Calculated properties

interstitial H near the interface of SiO2 on the polar faces of Al0.25Ga0.75N, 3.6 Å into the amorphous SiO2 from interface 2, the N face, (000-1), of Al0.25Ga0.75N against SiO2, bonded to 1 O at charge +1, bonded to 1 Ga at charge -1, Fermi level at the VBM of Al0.25Ga0.75N, against H2 molecules | HISS (remark: one site in one model; not checked against measurements) | formation energy (charge +1) -3.59 eV
niobium metal (space group Im$\bar{3}$m), sheared along [1$\bar{1}$0] on (110), cell otherwise free to relax | PBEsol (remark: past the first instability in r2SCAN) | true shear stress (at 7% shear strain) 3.66 GPa | true shear stress (at 10.5% shear strain) 5.86 GPa | true shear stress (at 14% shear strain) 7.93 GPa | true shear stress (at 17.5% shear strain) 9.31 GPa | true shear stress (at 20% shear strain) 9.64 GPa | true shear stress (at 21% shear strain) 9.56 GPa
hydroxylated α-Al2O3(1-102), with 4.1 terminal OH and 4.1 bridging OH per nm², band of the Al-O stretch of OH bonded to Al (5 modes per cell), 1.2 nm² cell | PBEsol (remark: not checked against measurements) | infrared intensity (per cell, field normal to the surface) 130 km/mol
oxygen-vacancy–nitrogen complex near the amorphous SiO$_2$/amorphous InGaZnO$_4$ interface (model no. 2), 1.2 Å deep in a-InGaZnO$_4$, measured from interface 1 | HISS (remark: one site in one model; the defect moves or rebonds away from this site; includes a wider rearrangement of the stack; an unsure charge correction; its depth differs with its charge; the same calculation in HSE06 missed its lab check) | transition level above valence band of amorphous InGaZnO4 (+5/+4) 1.75 eV
amorphous SnO2, reaction Sn-O + H2O → Sn-OH + H-O of one molecule with one Sn-O bond, at one 2.22 Å bond picked as typical, with the attacked Sn bonded to 7 O, and the leaving O to 3 Sn at angles of 113° and 139° to the bond | rev-vdW-DF2 on r2SCAN+rVV10 geometries (remark: barely checked against measurements; a learned potential made the glass; other bonds change too; probably about 0.2 eV too low, to judge by coupled cluster on molecules; the search is unsure in glasses with a metal; the attacked bond doesn't fully break) | activation barrier (from the molecule's lowest state beside the bond) 1.31 eV
a-InZnO (In:Zn = 1:2), Zn atom (bonded to 4 O; 2.45 Å from the defect) at interstitial H (charge -1; as a hydroxyl; nearest metals In at 2.4 Å, Zn at 2.5 Å, Zn at 2.5 Å, In at 2.6 Å and Zn at 3.4 Å) | HSE06 on r2SCAN geometries (remark: such values missed their lab check; a learned potential made the glass; it may ionize in a larger cell; metals trap two of the electrons, and in HSE06 such forms are almost never as stable as charge +1) | quadrupole coupling C_Q of ⁶⁷Zn -16.8 MHz
a-InGaO (In:Ga = 1:2), O atom (bonded to 2 In and 2 Ga; to 1 In and 2 Ga without the defect; 2.43 Å from the defect) at an O vacancy holding one H (charge +1; as H on metal; the missing O was bonded to 3 Ga; nearest metals Ga at 1.7 Å, Ga at 1.9 Å, Ga at 2.2 Å, In at 3.2 Å and Ga at 3.7 Å) | HSE06 on r2SCAN geometries (remark: such values missed their lab check; a learned potential made the glass; includes a lasting rearrangement of the glass) | quadrupole coupling C_Q of ¹⁷O -2.62 MHz
an adlayer of acac on Pt(111), 1.29 nm² cell, acac: acetylacetonate | rev-vdW-DF2 | work function (3.1 per nm²) 4.79 eV | mean Bader charge per adsorbate (3.1 per nm²) -0.27 e | work function (4.7 per nm²) 5.35 eV | mean Bader charge per adsorbate (4.7 per nm²) -0.32 e
NiAl (CsCl prototype) with Ni replaced by Cu at the Σ5 [001](210) STGB, 1.36 solute atoms/nm² | r2SCAN + Landauer transport (remark: this method missed its lab check on pure metals' clean boundaries; may not be converged) | specific resistance added to the clean boundary's 0.027 fΩ m² | specific resistance 0.844 fΩ m² | mean electron reflection probability 46.2 % | Landauer conductance per area 0.5475 ×10¹⁵ S/m²
monoclinic zirconium dioxide, $\mathrm{C_{O}}$–$\mathrm{Mg_{Zr}}$ complex, charge-state-specific ground-state geometry | DD-r2SCAN (remark: not checked against measurements) | relaxation volume (charge +2, Fermi level at the valence band top) -0.3 Å³ | relaxation volume (charge +2, Fermi level at the conduction band bottom) 0.3 Å³ | slope of the formation energy with tensile biaxial strain in the (001) plane (charge +2, Fermi level at the valence band top) -4 meV/% | slope of the formation energy with tensile strain under uniaxial stress along [100] (charge +2, Fermi level at the valence band top) 10 meV/%
bare (110) face of In$_{0.5}$Ga$_{0.5}$As, O atom (bonded to Ru, and to 2 In of the surface) of intact adsorbed RuO4, adsorbate coverage of 0.69 per nm² | PBEsol ΔSCF on r2SCAN+rVV10 geometries (remark: its lab check passed, but had no case like this; the alloy is an ordered stand-in; a bond of the surface opens; less sure, as electrons probably drifted into a level that the hole pulls down) | core-level O 1s binding energy (from the vacuum level of the adsorbate-free surface, calibrated to one measured line) 534.89 eV
the aqueous cleavage of the Si-Si bond of SiH(SiH3)2-SiH3 (a cluster model of silicon) by HF2⁻, 1 further explicit water, etchant at 1 mol/L, associative path | r2SCAN-D4/SMD//B3LYP-D4 (remark: this method missed its lab check; the change with temperature is unreliable; rough, as its top isn't a saddle; with so few waters the barrier may be far off) | log10 of the Eyring rate per bond in s⁻¹ (80 °C, 1 mol/L of etchant) -6.4
Si$_3$N$_4$(0001) (beta phase) with surface concentrations of 6.0 × 10¹⁴ F/cm² and 6.0 × 10¹⁴ NH/cm², reaction Si* + F* + Hdmae(g) → Si(dmae)* + HF(g) (dmae = 2-dimethylaminoethoxide) at a top Si atom (originally bonded to 3 N and 1 F), surface area of 1.50 nm² per cell | HSE06-D3(BJ)//r2SCAN+rVV10 (remark: not checked against measurements) | reaction energy of the ligand's uptake 0.01 eV
diplatinum silicide (space group I4/mmm), free-standing [100] nanowire (d = 0.63 nm), wire stoichiometry Pt$_5$Si$_3$, 8 atoms in the 1D unit cell, temperature 300 K, axial current flow | r2SCAN (remark: not checked against measurements; partly reconstructed from the ideal cut) | ballistic conductance (Fermi level shifted by -0.2 eV) 3.68 G₀ | ballistic conductance (Fermi level shifted by -0.1 eV) 2.91 G₀ | ballistic conductance (Fermi level shifted by +0.1 eV) 1.92 G₀ | ballistic conductance (Fermi level shifted by +0.2 eV) 2.00 G₀
gaseous Ru(EtCp)Me(CO), name: carbonyl(ethylcyclopentadienyl)(methyl)ruthenium | G0W0@ωB97X-D3(BJ)//ωB97X-D3(BJ) (remark: not checked against measurements) | binding energy of occupied level 19 (counted from the highest, with levels of like energy grouped) 20.8 eV | binding energy of occupied level 20 (counted from the highest, with levels of like energy grouped) 22.8 eV | binding energy of occupied level 21 (counted from the highest, with levels of like energy grouped) 24.9 eV | binding energy of occupied level 22 (counted from the highest, with levels of like energy grouped) 27.3 eV | binding energy of occupied level 23 (counted from the highest, with levels of like energy grouped) 33.7 eV
gas-phase dissociative ionization e⁻ + Se(NHMe)(NEtMe) → Se(NHMe)⁺ + NEtMe + 2 e⁻ | B2GP-PLYP-D3(BJ)//ωB97X-D3(BJ) (remark: not checked against measurements) | thermochemical threshold energy at 0 K 9.85 eV
hydroxylated wurtzite ZnO(0001) surface with 5.6 OH per nm² in bridge sites, surface Zn atom (bonded to 3 O, and to O of the adsorbate; 1.3 Å below the adsorbate-free surface's top heavy atom; one of 2 alike) beside the adsorbed product of the step OH* + H2O2 → OOH* + H2O, adsorbate coverage of 0.92 per nm² | r2SCAN ΔSCF on r2SCAN+rVV10 geometries (remark: the slab has an unscreened polarization field; the slab's own field lowers the top's lines by roughly 0.2 eV against the substrate's; its calibration, in a metal, may not carry over; the product may have lower forms) | core-level Zn 2p3/2 binding energy (from the vacuum level of the adsorbate-free surface, calibrated to one measured line) 1024.16 eV
cubic dysprosia, Rh atom occupying a Dy lattice site, at the 8a Wyckoff position with 6 O nearest neighbours, average distance 2.28 Å | r2SCAN with HSE06 band edges (remark: less sure for a partly filled d or f shell; the host's gap may be too narrow) | transition level above valence band (+2/+1) 1.26 eV | transition level below conduction band (+2/+1) 4.20 eV | transition level above valence band (+1/0) 1.97 eV | transition level below conduction band (+1/0) 3.48 eV | transition level above valence band (0/-1) 3.85 eV | transition level below conduction band (0/-1) 1.60 eV
Be-doped antipolar orthorhombic Pbca ZrO$_2$ with 3.12% Be on the cation sites and 1.56% charge-compensating O vacancies on the O sites, film constrained in plane to the (111) net of the polar phase, biaxially strained by -2%, own lowest-energy orientation, alloy modeled by one Zr$_{31}$BeO$_{63}$ SQS | r2SCAN+rVV10 (remark: not checked against measurements) | shortest edge of the pseudocubic cell 5.010 Å | middle edge of the pseudocubic cell 5.060 Å | longest edge of the pseudocubic cell 5.225 Å
uncovered (0001) face of ruthenium, band of the C-H stretch of CH3 bonded to C (the higher in wavenumber of 2 such; one mode per cell) at the reacting site after the step AlMe2(OiPr) → AlMe(OiPr)* + Me*, in-plane cell area of 1.0 nm² | rev-vdW-DF2 (remark: such values missed their lab check in r2SCAN+rVV10; the product may have lower forms) | harmonic wavenumber 2960 cm-1
gas-phase dissociative ionization e⁻ + LaCl2(OSiMe3) → LaCl2 + OSiMe3⁺ (rearranged) + 2 e⁻ | r2SCAN-D4//ωB97X-D3(BJ) (remark: not checked against measurements) | thermochemical threshold energy at 0 K 11.65 eV
amorphous indium gallium zinc oxide with an atomic ratio of In:Ga:Zn = 2:1:3, Zn atom (bonded to 4 O at 1.97 to 2.06 Å), no defects, quench #4 | r2SCAN (remark: such values missed their lab check; a learned potential made the glass) | quadrupole coupling C_Q of ⁶⁷Zn -10.6 MHz | field-gradient asymmetry η 0.82
single niobium atom in place of Co in the top plane of the ferromagnetic Co (0001) surface | rev-vdW-DF2 (remark: this method missed its lab check on pure metals) | substitution energy (Nb taken from solid Nb, Co returned to ferromagnetic solid Co) 0.01 eV | segregation energy (from the like site 4.0 Å deep, negative if this site is favored) -0.18 eV
decomposition of chemisorbed or physisorbed Hf(NH$_3$)Cl$_3$ to surface-bound Hf(NH$_3$)Cl$_2$ and Cl on Hf/N-terminated HfN(100) | harmonic transition-state theory on r2SCAN+rVV10//rev-vdW-DF2 (remark: the same calculation in rev-vdW-DF2 missed its lab check on barriers) | log10 of the forward rate constant in s⁻¹ (200 °C) 7.9 | log10 of the forward rate constant in s⁻¹ (300 °C) 8.7 | log10 of the forward rate constant in s⁻¹ (400 °C) 9.2 | log10 of the backward rate constant in s⁻¹ (300 °C, per site at unit coverages) 7.8
dissociation of adsorbed NbF$_5$ into NbF$_4$* and F* on Si-terminated NbSi$_2$(10$\bar{1}$2) bearing 6.5 CH$_3$ per nm², in-plane cell area 1.53 nm² | RPBE//rev-vdW-DF2 (remark: the surface itself rearranges; the layer rearranges into a higher form than its reference, and a lower one may exist; may include a further rebuilding of the surface; only an estimate, as no saddle converged) | energy of the transition state relative to the gas-phase reactant 2.45 eV
reaction of adsorbed cyclo[CCHCHCHCH] with adsorbed O to adsorbed cyclo[CCCHCHCH] and OH on Ir(100) | rev-vdW-DF2 (remark: this method missed its lab check) | activation barrier from the separately adsorbed reactants 1.04 eV
RuCp2 adsorbed on Si(111), with one F on each top Si atom, coverage 0.87 per nm², intact | r2SCAN+rVV10 (remark: the gap nearly closes, so it's sensitive to the cell and method; an idealized termination) | deformation energy of the surface 0.00 eV | deformation energy of the adsorbate 0.00 eV | interaction energy of the deformed adsorbate and surface -0.38 eV | nonlocal dispersion term of the adsorption energy -0.30 eV
c-boron nitride, $\mathrm{C_{N}}$–$\mathrm{S_{N}}$ complex, charge-state-specific ground-state geometry | HSE06 (remark: not checked against measurements) | change in formation energy at a hydrostatic volume change of -1.5% (charge +1, Fermi level at the valence band top) 415 meV | change in formation energy at a hydrostatic volume change of +1.5% (charge +1, Fermi level at the valence band top) -406 meV | change in formation energy at -2% biaxial strain in the (001) plane in the most favourable orientation (charge +1, Fermi level at the valence band top) 836 meV | change in formation energy at +2% biaxial strain in the (001) plane in the most favourable orientation (charge +1, Fermi level at the valence band top) -724 meV | change in formation energy at -1% strain under uniaxial stress along [110] in the most favourable orientation (charge +1, Fermi level at the valence band top) 187 meV | change in formation energy at +1% strain under uniaxial stress along [110] in the most favourable orientation (charge +1, Fermi level at the valence band top) -181 meV
HF-mediated Si–N bond cleavage in the Si(NH$_2$)$_2$(OH)-NHSiH$_3$ cluster model of SiN_x in water, microsolvated with 1 extra H2O, 1 mol·L⁻¹ etchant, associative (via adduct) | ωB97M-V/SMD//B3LYP-D4 (remark: this method missed its lab check; probably overstates the barrier, as another protonated group would leave first; ωB97M-V's Si-N barriers are far below those from measured etch rates) | gas-phase electronic part of the Gibbs energy barrier at 25 °C 84.0 kJ/mol | continuum solvation part of the Gibbs energy barrier at 25 °C -5.9 kJ/mol | zero-point part of the Gibbs energy barrier at 25 °C -7.1 kJ/mol | thermal enthalpy part of the Gibbs energy barrier at 25 °C -4.5 kJ/mol | entropic (-TΔS) part of the Gibbs energy barrier at 25 °C 10.3 kJ/mol
outward migration of F at the C54-phase TiSi$_2$(131) surface with mixed Si/Ti termination, axes a < b < c, the most weakly bound atom of an adsorbed layer of 5.4 F atoms/nm² (4 per cell), with the others left on the surface, from its most stable site 2.15 to 4.3 Å deep to that up to 2.15 Å deep | RPBE + harmonic transition-state theory on rescaled rev-vdW-DF2 geometries and vibrations (remark: not checked against measurements; metastable, as a structure with a displaced host atom lies lower; the saddle leads to a state with a displaced host atom) | log10 of the rate constant in s⁻¹ (200 °C) -0.5 | log10 of the rate constant in s⁻¹ (300 °C) 1.8 | log10 of the rate constant in s⁻¹ (400 °C) 3.5
the aqueous cleavage of the Hf-O bond of Hf(OH)3-OZr(OH)3 (a cluster model of doped or mixed HfO2) by H3PO4, 3 further explicit waters, etchant at 1 mol/L, a path on which the metal first binds the new group | r2SCAN-D4/SMD//B3LYP-D4 (remark: this method missed its lab check; the change with temperature is unreliable; the metal has fewer neighbors than in many solids, so may react far more easily than its film; the metal may hold too few waters; ωB97M-V's barriers on metals are below measured ones; forms with a further bridge, which can be much lower, were left out) | log10 of the Eyring rate per bond in s⁻¹ (80 °C, 1 mol/L of etchant) 4.6 | log10 of the Eyring rate per bond in s⁻¹ (160 °C, 1 mol/L of etchant) 6.1
aqueous-phase oxidation of SiH$_2$(GeH$_3$)-GeH$_3$ (a cluster representing SiGe) at the Si-Ge bond by the HO$_2$⁻ ion, stepwise oxidation mechanism, +1 explicit H2O, 1 M etchant | ωB97M-V/SMD//B3LYP-D4 (remark: this method missed its lab check; with so few waters the barrier may be far off; ωB97M-V's barriers for Ge and SiGe are far above those from measured etch rates) | Gibbs energy barrier at 25 °C (largest rise from the reactants or any minimum reached first) 38.6 kJ/mol | log10 of the Eyring rate per bond in s⁻¹ (25 °C, 1 mol/L of etchant) 6.0 | log10 of the second-order Eyring rate constant per bond in L mol⁻¹ s⁻¹ (25 °C, dilute limit) 6.0